DFT results

Formula, Symmetry, System, Theory, Result
rhombohedral Sc₄HfN₄, "R3̄m, rhombohedral", -, DFT (LDA), cell volume per atom 12 Å^3/atom
tetragonal BaCu₉Ge₄, "I4/mcm, tetragonal", -, DFT (r2SCAN), lowest formation energy of an A_B + B_A antisite defect pair 0.66 eV
cubic Fe₃Ni₂N, "P4₁32, cubic", (210) slab, r2SCAN+rVV10, surface energy per unit area 2.5 J/m2
MnFe2B4, Immm, -, DFT (r2SCAN), bulk modulus B 233 GPa
monoclinic Ge₂Te₃, "C2/m, monoclinic", -, hybrid DFT (HSE06), calculated VBM–CBM gap 1.1 eV
A15 triniobium aluminide, -, (100) slab, DFT (r2SCAN), "r2SCAN E_ads(H₂O, molecular) -0.90 eV"
tetragonal NbPd₂Pt, "I4/mmm, tetragonal", (116) slab, DFT (r2SCAN), surface energy per unit area 2.1 J/m2
rhombohedral GdBiTe₃, "R3m, rhombohedral", -, r2SCAN+rVV10, cell volume per atom 35 Å^3/atom